Simulation summary

Within BEEF-vdW on rev-vdW-DF2 geometries, an ordered monolayer of the silanetriol C11H27NO3Si (O-H* + R-Si(OH)3 → O-Si(OH)2R* + H2O, R = 11-aminoundecyl) on 4H-SiC(0001):OH, with a 1:1 ratio of OH to top-layer Si atoms (4.88 × 10¹⁴ molecules/cm², 2 per cell) (remark: not checked against measurements; on the hexagonally stacked one of this polytype's two terraces; the silanes aren't cross-linked) is found to have a SAM formation energy per molecule vs the unfunctionalized surface and gas-phase precursor (negative if exothermic) of -0.05 eV.

CF3CHO* dissociation to CF3CO* + H* at the (100) surface of iridium was studied in r2SCAN+rVV10//rev-vdW-DF2 (remark: the same calculation in rev-vdW-DF2 missed its lab check; no saddle was found on the path), where its maximum energy along the proposed reaction path, relative to the adsorbed reactant equals 0.00 eV and its top of the proposed energy profile, with the gas-phase reactant as the zero of energy equals -1.83 eV.

Within transition-state theory on r2SCAN+rVV10, the etch step (*Ge)3Ge(CH3) + HCl(g) → (*Ge)2GeCl(CH3) + *GeH (HCl breaking the Ge-Ge back bond) on Ge(111), with one H on each top Ge atom (1.25 nm² cell) (remark: this method missed its lab check on barriers; a lower path may exist) is found to have a log10 of the rate per vacant site in s⁻¹ for barrier crossing from the gas phase, 1 Torr and 25 °C of -23.8, a log10 of the rate per vacant site in s⁻¹ for barrier crossing from the gas phase, 1 Torr and 250 °C of -12.4, a log10 of the rate per vacant site in s⁻¹ for barrier crossing from the gas phase, 1 Torr and 600 °C of -6.2 and a log10 of the unimolecular rate constant in s⁻¹ at 25 °C, adsorbed state to transition state of -17.1.

Within HSE06 ΔSCF on r2SCAN+rVV10 geometries, a Si atom (in C2H6ClSi; bonded to 2 C and Cl, and to O of the surface) of reacted SiMe2Cl2 (split into C2H6ClSi (on O) and Cl (on Al)) on clean α-Al2O3(0001) (coverage = 0.73/nm2) (remark: not checked against measurements; other products may be lower) is found to have a core-level Si 2p3/2 binding-energy shift (relative to Si bonded to 2 C and 2 Cl in gaseous SiMe2Cl2) of -1.25 eV.

the Si_Ga substitutional defect near the Al2SiO5/GaN(0001) interface (depth 3.5 Å in the GaN, Ga-polar (0001) face against Al2SiO5, interface 1) was studied in TASK (remark: one site in one model; shallow levels aren't counted), where its defect charge q stable over the whole GaN bandgap equals 1 e.

the gas-phase reaction AlMeF2 → AlF2 + Me was studied in a collision-limit estimate on ωB97M-V//PBE0-D3(BJ) (remark: not checked against measurements), where its log10 of the upper limit to the high-pressure-limit rate constant (s⁻¹) at 200 °C equals -22.8, its log10 of the upper limit to the high-pressure-limit rate constant (s⁻¹) at 300 °C equals -15.7 and its log10 of the upper limit to the high-pressure-limit rate constant (s⁻¹) at 400 °C equals -10.8.

Within hybrid DFT (HSE06), interstitial O near the interface of monoclinic HfO2(001) on amorphous SiO2 (0.1 Å into the monoclinic HfO2 from interface 1, bonded to 1 O at charge +2, bonded to 2 Si at charge -2) (remark: one site in one model; its depth differs with its charge) is found to have a net spin moment, q = +1 of 1 μB, a nearest-neighbour distance of the O atom (O–O), q = +1 of 1.323 Å, a q_IAO(O), charge state +1 of -0.13 e and a max. Hirshfeld spin per atom (O, q = +1) of 0.71 μB.

Within r2SCAN+rVV10, the reaction P=O + H2 → P(H)-OH of one molecule with one P=O bond in phosphosilicate glass with one P to eight Si (modelled as Si32P4O74) (at one 1.46 Å bond picked for a low transition state, with the attacked P bonded to 4 O, and the double bond's O to 1 P) (remark: barely checked against measurements; the glass is a bond-switching model; other bonds change too; probably about 0.2 eV too low, to judge by coupled cluster on molecules; the highest of 2 saddles) is found to have an energy of the activated complex relative to the free gas and the bare glass of 1.62 eV and an E_act with respect to the molecule's most favorable state next to the bond of 1.66 eV.